DFT results

Formula & Space group & System & Method & Average B–Si bond length (2 bonds of the defect B, 64-site supercell, single k-point) [angstrom] \\
\hline
diamond cubic silicon & Fd-3m & B_i, charge state -1, C1 symmetry, close to Cs & RPBE at r²SCAN's lattice & 1.978 \\